Simulation summary

Crystal, Case, Functional, Remark, Cation–anion polar displacement along the film normal in cation plane 7 [Å], Cation–anion polar displacement along the film normal in cation plane 8 [Å]
"short-circuited metal-insulator-metal stack (metal: Mo(110), insulator: wurtzite Al0.67Sc0.33N(0001))", "8 cation planes thick, ordered alloy with zigzag chains of the rarer cation, at +2% biaxial strain, bcc Mo strained to fit the film, abrupt single-domain model, planes counted from the interface that the polarization points away from", r2SCAN+rVV10, not checked against measurements; the electrode is strained by up to 5.7%, 0.44, 0.46